Computed values

Formula & Symmetry & Functional & Result \\
\hline
Mg3Ag2Au & No. 164 & r²SCAN & stiffness matrix element C11 138 GPa; stiffness matrix element C12 54.7 GPa; stiffness matrix element C13 40.5 GPa; stiffness matrix element C33 154 GPa; stiffness matrix element C44 27.6 GPa; stiffness matrix element C14 -19.4 GPa \\
Sr2PtAl & R3m & r²SCAN+rVV10 & average net Bader charge per Sr atom 0.94 e; average net Bader charge per Pt atom -3.04 e; average net Bader charge per Al atom 1.16 e \\
Rb3Sm2ErTe6 & No. 12 & r²SCAN+rVV10 & mean atomic volume 37.3 A^3/atom \\
HfTiAg & No. 129 & r²SCAN & 5d orbital population per Hf atom (occupied states) 3.1; band center ε_5d − EF of occupied Hf states -1.78 eV; 3d orbital population per Ti atom (occupied states) 2.9; band center ε_3d − EF of occupied Ti states -1.19 eV; 4d orbital population per Ag atom (occupied states) 9.7; band center ε_4d − EF of occupied Ag states -5.45 eV \\
Ca2InRuO6 & C2/m & r²SCAN & electron effective mass 1.60 m0 \\
Cs4RbCl5 & Immm & r²SCAN+rVV10 & average net Bader charge per Cs atom 0.85 e; average net Bader charge per Rb atom 0.86 e; average net Bader charge per Cl atom -0.85 e \\
Sm-type thulium & - & r²SCAN & 5d orbital population per Tm atom (occupied states) 2.0; band center ε_5d − EF of occupied Tm states -1.13 eV \\
MgIrPdAl & No. 216 & r²SCAN & unscreened free-carrier plasma energy ħω_p 6.17 eV; lowest volume plasmon energy Ep 18.53 eV; plasmonic quality factor −ε1/ε2 at 633 nm 0.68; solar energy absorption of an opaque layer 34 %; visible light transmittance of a 10 nm film 34 %; mean imaginary part of the interband dielectric function from 800 to 2500 nm 30 \\
Ta4Ga2CN & P-3m1 & r²SCAN & C_abs/V of a small sphere in water (400–700 nm) 10 μm²/μm³; C_abs/V of a small sphere in water (700–1350 nm) 4.7 μm²/μm³ \\
LaRh2GeBi & No. 129 & r²SCAN & unscreened free-carrier plasma energy ħω_p 3.54 eV; minimum unscreened plasma energy over polarizations 1.82 eV; lowest volume plasmon energy Ep 11.60 eV; solar energy absorption of an opaque layer 46 %; visible light transmittance of a 10 nm film 34 %; width of the photon-energy range with hyperbolic dispersion 0.00 eV \\
Na2NiO2 & No. 36 & r²SCAN+U & effective hole mass parallel to a 1.4 m0; hole effective mass along the b axis 12 m0; hole mass parallel to the c-axis 28 m0 \\
NaCm2F9 & No. 9 & r²SCAN & theoretical E_gap 0.16 eV \\
C10H10F6O & No. 2 & r²SCAN+rVV10 & mean atomic volume 9.0 A^3/atom \\
MgPd2Au & No. 225 & r²SCAN & avg. Bader vol. (Mg) 5.6 Å³; avg. Bader vol. (Pd) 19.3 Å³; avg. Bader vol. (Au) 19.7 Å³ \\
SrIrAs2 & No. 63 & r²SCAN & stiffness matrix element C44 22.4 GPa; stiffness matrix element C55 34.7 GPa; stiffness matrix element C66 40.7 GPa \\
K8Sb2Se & No. 71 & r²SCAN+rVV10 & electron DOS mass mde 0.21 m0; effective conduction band density of states (300 K) 2.4e+18 cm⁻³; energy distance from the lowest conduction band to the next 1.04 eV; hole effective mass 2.9 m0; hole density-of-states effective mass 4.7 m0; VB effective density of states at 300 K 2.5e+20 cm⁻³ \\